Calculated properties

Within r2SCAN+rVV10, CuInSiTe4 [I-4, #82] is found to have a formation energy of -0.2 eV/atom.
ZrGeO4 [I41/a, #88] was studied in r2SCAN+rVV10, where its formation energy equals -2.9 eV/atom.